Relaxed structures from a DFT study of interstitial Li at the C core of the Lomer edge dislocation in SiC (F-43m)

They can include metastable forms and reference structures, such as a clean host or a free molecule. Learned potentials proposed many of the starting structures, and made any amorphous part.

The defect in the dipole's cell (C280LiSi280, net moment 1 μB), relaxed in r2SCAN:
561
Lattice="15.3561 -15.482 -1.5404 15.3562 15.482 1.5401 0 0 12.3218" pbc="T T T"
Si 15.317 -13.82 -0.001
C 13.918 -12.652 0
C 16.968 -12.726 0
Si 15.75 -9.396 0
Si 18.829 -9.445 0
Si 12.74 -9.316 -0.001
Si 9.73 -9.202 -0.002
C 20.432 -8.357 -0.001
C 14.278 -8.264 0
C 17.315 -8.306 0
C 8.187 -8.194 0
C 11.271 -8.206 -0.001
Si 6.649 -5.16 0
Si 9.727 -5.16 0
Si 12.737 -5.07 0
Si 15.734 -4.989 0
Si 18.821 -4.953 0
Si 21.964 -4.888 0
Si 25.12 -4.887 -0.001
C 8.187 -4.177 0
C 5.177 -4.058 0
C 11.198 -4.059 0
C 14.166 -3.907 0
C 17.217 -3.861 0
C 20.339 -3.794 -0.001
C 26.747 -3.793 -0.001
C 23.543 -3.694 0.001
Si 7.039 -1.039 0
Si 9.339 -1.038 0
Si 4.178 -0.677 0
Si 12.201 -0.677 0
Si 1.126 -0.583 0
Si 15.251 -0.584 -0.001
Si 18.352 -0.518 -0.001
Si 28.735 -0.516 -0.001
Si 21.543 -0.369 -0.006
Si 25.541 -0.367 -0.006
C 15.067 -14.906 1.54
Si 14.077 -11.562 1.539
Si 17.125 -11.632 1.54
C 18.759 -10.563 1.54
C 15.665 -10.49 1.54
C 12.681 -10.372 1.539
Si 8.187 -7.18 1.54
Si 11.274 -7.184 1.54
Si 14.289 -7.194 1.54
Si 17.326 -7.193 1.541
Si 20.433 -7.208 1.539
Si 23.543 -7.213 1.539
C 6.64 -6.176 1.54
C 9.735 -6.176 1.54
C 12.779 -6.118 1.54
C 15.789 -6.083 1.54
C 18.868 -6.077 1.541
C 21.987 -6.043 1.538
Si 8.188 -3.173 1.54
Si 5.25 -3.016 1.54
Si 11.126 -3.015 1.54
Si 14.043 -2.821 1.54
Si 17.095 -2.759 1.54
Si 20.248 -2.671 1.537
Si 26.837 -2.672 1.536
Si 23.54 -2.538 1.539
C 6.771 -2.049 1.54
C 9.604 -2.049 1.54
C 3.929 -1.758 1.54
C 12.448 -1.759 1.54
C 15.467 -1.671 1.54
C 18.561 -1.613 1.54
C 28.529 -1.611 1.54
C 21.766 -1.481 1.536
C 25.322 -1.48 1.536
Si 6.236 1.435 1.54
Si 10.143 1.433 1.54
Si 3.049 1.597 1.54
Si 13.327 1.597 1.539
Si 16.413 1.662 1.539
Si 19.428 1.763 1.534
Si 27.656 1.763 1.534
Si 22.25 2.089 1.532
Si 24.834 2.09 1.532
C 8.186 2.407 1.54
C 4.779 2.653 1.54
C 11.597 2.654 1.539
C 14.763 2.757 1.539
C 17.812 2.831 1.539
C 20.698 3.048 1.541
C 26.387 3.048 1.541
C 23.542 3.321 1.543
Si 6.622 5.941 1.54
Si 9.752 5.94 1.54
Si 12.901 6.036 1.539
Si 15.98 6.085 1.539
Si 18.989 6.165 1.539
Si 21.999 6.279 1.538
C 8.187 7.106 1.54
C 11.298 7.126 1.539
C 14.415 7.177 1.54
C 17.451 7.219 1.54
C 20.458 7.276 1.54
Si 18.995 10.411 1.54
Si 12.91 10.529 1.539
Si 15.998 10.492 1.54
C 14.515 11.622 1.54
C 17.565 11.576 1.54
Si 15.318 -13.82 3.081
C 13.918 -12.652 3.081
C 16.969 -12.726 3.081
Si 15.75 -9.396 3.081
Si 18.829 -9.445 3.08
Si 12.74 -9.316 3.08
Si 9.73 -9.202 3.08
C 20.432 -8.357 3.08
C 14.278 -8.264 3.08
C 17.315 -8.306 3.081
C 8.187 -8.194 3.081
C 11.272 -8.206 3.08
Si 6.648 -5.16 3.08
Si 9.727 -5.16 3.08
Si 12.737 -5.07 3.08
Si 15.734 -4.989 3.081
Si 18.821 -4.953 3.081
Si 21.958 -4.901 3.077
Si 25.126 -4.9 3.077
C 8.187 -4.177 3.08
C 5.177 -4.058 3.081
C 11.198 -4.059 3.08
C 14.167 -3.907 3.08
C 17.218 -3.861 3.08
C 20.343 -3.793 3.081
C 26.744 -3.791 3.081
C 23.543 -3.715 3.071
Si 7.039 -1.039 3.08
Si 9.339 -1.038 3.08
Si 4.178 -0.677 3.081
Si 12.201 -0.677 3.08
Si 1.127 -0.584 3.08
Si 15.25 -0.584 3.08
Si 18.345 -0.52 3.079
Si 28.742 -0.518 3.079
Si 21.496 -0.365 3.05
Si 25.588 -0.363 3.051
C 5.896 0.376 3.081
C 10.48 0.376 3.08
C 2.798 0.514 3.081
C 13.579 0.515 3.08
C 16.664 0.576 3.08
C 19.752 0.676 3.078
C 27.334 0.676 3.079
C 22.71 1.072 3.086
C 24.376 1.073 3.086
Si 8.188 3.575 3.08
Si 4.908 3.76 3.081
Si 11.468 3.76 3.079
Si 14.605 3.849 3.079
Si 17.651 3.919 3.079
Si 20.601 4.108 3.076
Si 26.483 4.109 3.076
Si 23.542 4.3 3.075
C 6.595 4.78 3.08
C 9.778 4.779 3.08
C 12.97 4.92 3.079
C 16.064 4.993 3.08
C 19.048 5.111 3.079
C 22.009 5.273 3.079
C 25.075 5.273 3.079
Si 11.296 8.273 3.079
Si 14.404 8.288 3.08
Si 17.441 8.287 3.08
Si 20.456 8.298 3.08
C 9.743 9.44 3.078
C 12.862 9.406 3.08
C 15.941 9.4 3.08
C 18.951 9.365 3.08
Si 14.637 12.722 3.08
Si 17.69 12.661 3.08
C 16.266 13.812 3.08
C 15.068 -14.905 4.621
Si 14.077 -11.562 4.622
Si 17.125 -11.632 4.621
C 18.759 -10.563 4.621
C 15.665 -10.49 4.621
C 12.68 -10.372 4.622
Si 8.187 -7.18 4.621
Si 11.274 -7.184 4.621
Si 14.289 -7.194 4.621
Si 17.326 -7.193 4.621
Si 20.433 -7.209 4.621
Si 23.543 -7.215 4.621
C 6.639 -6.176 4.621
C 9.735 -6.176 4.621
C 12.779 -6.118 4.621
C 15.789 -6.083 4.621
C 18.868 -6.078 4.621
C 21.987 -6.044 4.621
Si 8.188 -3.173 4.621
Si 5.25 -3.016 4.621
Si 11.127 -3.015 4.62
Si 14.043 -2.821 4.621
Si 17.097 -2.759 4.621
Si 20.251 -2.669 4.621
Si 26.834 -2.67 4.62
Si 23.539 -2.629 4.621
C 6.771 -2.048 4.621
C 9.604 -2.049 4.62
C 3.928 -1.758 4.621
C 12.448 -1.759 4.62
C 15.469 -1.671 4.62
C 18.564 -1.612 4.621
C 28.526 -1.61 4.621
C 21.777 -1.466 4.621
C 25.312 -1.464 4.621
Li 23.538 -0.151 4.619
Si 6.236 1.435 4.621
Si 10.143 1.433 4.62
Si 3.05 1.597 4.621
Si 13.327 1.597 4.62
Si 16.412 1.662 4.62
Si 19.426 1.763 4.62
Si 27.658 1.763 4.621
Si 22.238 2.126 4.621
Si 24.846 2.127 4.621
C 8.186 2.407 4.62
C 4.779 2.653 4.621
C 11.597 2.654 4.62
C 14.763 2.757 4.62
C 17.812 2.83 4.62
C 20.687 3.058 4.621
C 26.398 3.058 4.621
C 23.542 3.337 4.621
Si 6.622 5.94 4.62
Si 9.752 5.939 4.62
Si 12.901 6.036 4.62
Si 15.98 6.085 4.62
Si 18.989 6.165 4.62
Si 21.999 6.28 4.621
C 8.187 7.106 4.62
C 11.299 7.125 4.62
C 14.415 7.177 4.62
C 17.451 7.219 4.62
C 20.458 7.276 4.621
Si 18.995 10.411 4.621
Si 12.91 10.529 4.621
Si 15.998 10.492 4.62
C 14.514 11.622 4.621
C 17.565 11.576 4.621
Si 15.317 -13.82 6.162
C 13.918 -12.651 6.161
C 16.968 -12.726 6.161
Si 15.75 -9.396 6.161
Si 18.829 -9.445 6.161
Si 12.74 -9.316 6.162
Si 9.73 -9.202 6.163
C 20.432 -8.357 6.161
C 14.278 -8.264 6.161
C 17.315 -8.306 6.161
C 8.187 -8.194 6.161
C 11.271 -8.206 6.161
Si 6.648 -5.16 6.161
Si 9.727 -5.159 6.161
Si 12.737 -5.07 6.161
Si 15.734 -4.989 6.161
Si 18.821 -4.953 6.161
Si 21.958 -4.901 6.165
Si 25.126 -4.9 6.165
C 8.188 -4.177 6.161
C 5.177 -4.058 6.161
C 11.198 -4.058 6.161
C 14.167 -3.907 6.161
C 17.218 -3.861 6.161
C 20.343 -3.793 6.161
C 26.744 -3.791 6.16
C 23.543 -3.715 6.171
Si 7.039 -1.039 6.161
Si 9.339 -1.038 6.161
Si 4.178 -0.677 6.161
Si 12.201 -0.677 6.161
Si 1.127 -0.584 6.161
Si 15.25 -0.584 6.161
Si 18.345 -0.52 6.163
Si 28.742 -0.518 6.163
Si 21.496 -0.365 6.192
Si 25.588 -0.362 6.191
C 5.896 0.376 6.161
C 10.48 0.376 6.16
C 2.798 0.514 6.161
C 13.579 0.515 6.16
C 16.664 0.576 6.16
C 19.752 0.676 6.163
C 27.334 0.677 6.163
C 22.71 1.072 6.155
C 24.376 1.073 6.155
Si 8.188 3.575 6.161
Si 4.908 3.76 6.161
Si 11.468 3.76 6.16
Si 14.605 3.849 6.16
Si 17.651 3.919 6.161
Si 20.601 4.108 6.166
Si 26.483 4.109 6.166
Si 23.542 4.3 6.166
C 6.595 4.78 6.161
C 9.778 4.779 6.16
C 12.97 4.92 6.16
C 16.064 4.993 6.16
C 19.048 5.111 6.162
C 22.009 5.273 6.162
C 25.075 5.273 6.162
Si 11.297 8.272 6.161
Si 14.404 8.288 6.16
Si 17.441 8.287 6.161
Si 20.456 8.298 6.161
C 9.743 9.439 6.161
C 12.862 9.406 6.161
C 15.941 9.4 6.161
C 18.951 9.365 6.161
Si 14.635 12.722 6.161
Si 17.69 12.661 6.161
C 16.265 13.812 6.161
C 15.067 -14.906 7.701
Si 14.076 -11.562 7.702
Si 17.125 -11.632 7.702
C 18.759 -10.563 7.702
C 15.665 -10.49 7.701
C 12.678 -10.374 7.701
Si 8.187 -7.18 7.702
Si 11.274 -7.184 7.702
Si 14.289 -7.194 7.702
Si 17.326 -7.193 7.701
Si 20.433 -7.208 7.703
Si 23.543 -7.213 7.702
C 6.64 -6.176 7.701
C 9.734 -6.176 7.701
C 12.779 -6.118 7.701
C 15.789 -6.083 7.701
C 18.869 -6.077 7.701
C 21.987 -6.043 7.704
Si 8.188 -3.173 7.701
Si 5.25 -3.015 7.701
Si 11.126 -3.015 7.701
Si 14.043 -2.821 7.701
Si 17.095 -2.759 7.702
Si 20.248 -2.671 7.705
Si 26.837 -2.672 7.705
Si 23.54 -2.538 7.703
C 6.771 -2.048 7.701
C 9.604 -2.048 7.701
C 3.929 -1.758 7.701
C 12.448 -1.759 7.701
C 15.468 -1.671 7.701
C 18.561 -1.613 7.701
C 28.529 -1.611 7.701
C 21.766 -1.482 7.706
C 25.323 -1.48 7.705
Si 6.236 1.435 7.701
Si 10.143 1.433 7.701
Si 3.049 1.597 7.702
Si 13.327 1.597 7.701
Si 16.413 1.662 7.702
Si 19.428 1.763 7.707
Si 27.656 1.763 7.708
Si 22.25 2.09 7.71
Si 24.834 2.09 7.71
C 8.186 2.407 7.701
C 4.779 2.653 7.702
C 11.597 2.654 7.7
C 14.763 2.757 7.7
C 17.812 2.831 7.701
C 20.698 3.048 7.7
C 26.387 3.048 7.7
C 23.542 3.321 7.698
Si 6.622 5.94 7.702
Si 9.753 5.939 7.701
Si 12.902 6.036 7.701
Si 15.98 6.085 7.701
Si 18.989 6.165 7.702
Si 21.999 6.279 7.703
C 8.187 7.106 7.701
C 11.299 7.125 7.701
C 14.415 7.177 7.701
C 17.451 7.219 7.701
C 20.458 7.276 7.702
Si 18.995 10.411 7.701
Si 12.91 10.529 7.701
Si 15.998 10.492 7.701
C 14.514 11.622 7.701
C 17.565 11.576 7.701
Si 15.316 -13.82 9.241
C 13.917 -12.652 9.242
C 16.968 -12.726 9.242
Si 15.749 -9.396 9.241
Si 18.829 -9.445 9.242
Si 12.739 -9.317 9.241
Si 9.728 -9.205 9.241
C 20.432 -8.357 9.242
C 14.277 -8.265 9.241
C 17.315 -8.306 9.241
C 8.187 -8.195 9.241
C 11.27 -8.208 9.241
Si 6.648 -5.16 9.241
Si 9.727 -5.159 9.241
Si 12.737 -5.07 9.241
Si 15.734 -4.989 9.242
Si 18.821 -4.953 9.242
Si 21.964 -4.888 9.242
Si 25.12 -4.887 9.242
C 8.187 -4.176 9.241
C 5.177 -4.058 9.241
C 11.198 -4.058 9.241
C 14.166 -3.906 9.241
C 17.217 -3.861 9.241
C 20.34 -3.795 9.242
C 26.747 -3.793 9.242
C 23.543 -3.694 9.24
Si 7.039 -1.039 9.241
Si 9.339 -1.038 9.241
Si 4.178 -0.677 9.242
Si 12.201 -0.677 9.241
Si 1.126 -0.583 9.242
Si 15.251 -0.584 9.241
Si 18.352 -0.519 9.243
Si 28.735 -0.517 9.243
Si 21.544 -0.369 9.247
Si 25.541 -0.367 9.247
C 5.896 0.376 9.242
C 10.48 0.376 9.241
C 2.798 0.514 9.242
C 13.579 0.515 9.241
C 16.665 0.576 9.241
C 19.758 0.674 9.242
C 27.328 0.675 9.242
C 22.723 1.065 9.24
C 24.362 1.066 9.24
Si 8.188 3.575 9.241
Si 4.908 3.76 9.242
Si 11.468 3.76 9.241
Si 14.606 3.849 9.241
Si 17.652 3.918 9.242
Si 20.605 4.101 9.243
Si 26.479 4.103 9.243
Si 23.542 4.29 9.243
C 6.595 4.78 9.242
C 9.778 4.779 9.241
C 12.97 4.92 9.241
C 16.065 4.993 9.241
C 19.051 5.108 9.241
C 22.012 5.269 9.241
C 25.073 5.269 9.241
Si 11.297 8.273 9.242
Si 14.404 8.288 9.241
Si 17.441 8.287 9.242
Si 20.457 8.297 9.242
C 9.743 9.44 9.244
C 12.862 9.406 9.241
C 15.941 9.4 9.241
C 18.952 9.365 9.242
Si 14.637 12.722 9.242
Si 17.69 12.661 9.242
C 16.266 13.812 9.242
C 15.067 -14.906 10.782
Si 14.076 -11.562 10.781
Si 17.125 -11.632 10.782
C 18.759 -10.563 10.782
C 15.665 -10.49 10.782
C 12.678 -10.374 10.782
Si 8.187 -7.18 10.781
Si 11.274 -7.184 10.781
Si 14.289 -7.194 10.781
Si 17.326 -7.193 10.782
Si 20.435 -7.206 10.782
Si 23.543 -7.21 10.781
C 6.64 -6.176 10.781
C 9.734 -6.176 10.781
C 12.779 -6.118 10.781
C 15.789 -6.083 10.781
C 18.868 -6.078 10.782
C 21.989 -6.039 10.782
Si 8.188 -3.173 10.782
Si 5.25 -3.015 10.782
Si 11.126 -3.015 10.781
Si 14.043 -2.82 10.781
Si 17.096 -2.758 10.782
Si 20.252 -2.668 10.782
Si 26.833 -2.668 10.781
Si 23.54 -2.537 10.782
C 6.771 -2.048 10.782
C 9.604 -2.048 10.781
C 3.929 -1.758 10.782
C 12.448 -1.759 10.781
C 15.468 -1.671 10.781
C 18.562 -1.613 10.782
C 28.527 -1.612 10.782
C 21.772 -1.482 10.782
C 25.316 -1.481 10.782
Si 6.236 1.435 10.782
Si 10.143 1.433 10.781
Si 3.049 1.597 10.782
Si 13.328 1.597 10.781
Si 16.414 1.662 10.781
Si 19.431 1.76 10.781
Si 27.653 1.761 10.782
Si 22.251 2.086 10.781
Si 24.833 2.086 10.781
C 8.186 2.407 10.781
C 4.779 2.653 10.782
C 11.597 2.654 10.781
C 14.763 2.757 10.781
C 17.813 2.831 10.781
C 20.699 3.047 10.782
C 26.386 3.048 10.781
C 23.542 3.321 10.781
Si 6.622 5.941 10.782
Si 9.752 5.94 10.782
Si 12.901 6.036 10.781
Si 15.98 6.085 10.781
Si 18.99 6.164 10.781
Si 22 6.276 10.782
C 8.187 7.106 10.782
C 11.298 7.126 10.782
C 14.415 7.177 10.781
C 17.452 7.218 10.781
C 20.459 7.275 10.782
Si 18.995 10.411 10.782
Si 12.91 10.529 10.782
Si 15.998 10.493 10.782
C 14.515 11.622 10.782
C 17.565 11.576 10.782
C 5.896 0.376 12.322
C 10.48 0.376 12.321
C 2.798 0.514 12.322
C 13.579 0.515 12.321
C 16.665 0.576 12.321
C 19.758 0.674 12.321
C 27.328 0.675 12.321
C 22.723 1.065 12.323
C 24.362 1.066 12.323
Si 8.188 3.575 12.322
Si 4.908 3.76 12.322
Si 11.468 3.76 12.321
Si 14.606 3.849 12.321
Si 17.652 3.918 12.32
Si 20.605 4.101 12.32
Si 26.48 4.103 12.32
Si 23.542 4.289 12.321
C 6.595 4.78 12.322
C 9.778 4.779 12.321
C 12.971 4.92 12.321
C 16.065 4.993 12.321
C 19.051 5.108 12.322
C 22.012 5.269 12.322
C 25.073 5.269 12.322
Si 11.295 8.276 12.321
Si 14.404 8.288 12.321
Si 17.441 8.287 12.321
Si 20.457 8.297 12.321
C 9.742 9.444 12.322
C 12.863 9.406 12.322
C 15.941 9.4 12.321
C 18.952 9.365 12.321
Si 14.635 12.723 12.322
Si 17.69 12.661 12.322
C 16.266 13.812 12.322
